Simulation summary

When tetragonal CuSnO2 (copper tin oxide) [P4mm, no. 99] is calculated with LDA, the atomic volume is 14.6 Å^3/atom.